compound	symmetry	system	functional	result
WMoSe2Te2	P-6m2	+2.4% biaxial strain in the (0001) plane, other dimensions held	LDA	E(ε) − E(0) 15.47 meV per atom; average in-plane stress (σ_xx + σ_yy)/2 (tensile > 0) 4.582 GPa
GeSi₂O₆	C222, No. 21	+0.8% uniaxial deformation along [001]	vdW-DF-cx	E(ε) − E(0) 0.198 meV per atom; axial stress under uniaxial loading (tensile positive) 0.534 GPa
VW₂MoSi₈	P2/m, No. 10	+2% (010) biaxial strain	PET-MAD-S 1.6 (machine-learned potential)	E(ε) − E(0) 15.39 meV per atom; average in-plane stress (σ_xx + σ_yy)/2 (tensile > 0) 9.031 GPa
HfSn2S4Se2	-	sheet, -2.4% biaxial strain in its plane	GGA-PBE	E(ε) − E(0) 12.61 meV per atom; average in-plane stress (tensile positive) -2.143 N/m
TaReMo2P4	Pmm2	+2% biaxial strain in the (001) plane, other dimensions held	PET-MAD-S 1.6 (machine-learned potential)	E(ε) − E(0) 17.84 meV per atom; average in-plane stress (σ_xx + σ_yy)/2 (tensile > 0) 9.357 GPa
ZrTi3Si8	Amm2	-1.5% uniaxial strain along [100]	GGA-PBEsol	E(ε) − E(0) 2.745 meV per atom; axial stress under uniaxial loading (tensile positive) -4.059 GPa
ordered Hf₀.₅Zr₀.₅NbO₄	P2/m, No. 10	-1.5% uniaxial deformation along [010]	PET-OMAD-S (machine-learned potential)	E(ε) − E(0) 1.475 meV per atom; axial stress under uniaxial loading (tensile positive) -3.121 GPa
RbZn4As3	P4/mmm	+1.5% biaxial strain in the (001) plane	r²SCAN	E(ε) − E(0) 3.090 meV per atom; average in-plane stress (σ_xx + σ_yy)/2 (tensile > 0) 1.440 GPa